First-principles data

Ti3W (space group Cmcm, orthorhombic)
functional: r2SCAN+SOC
formation enthalpy: 0.1 eV per atom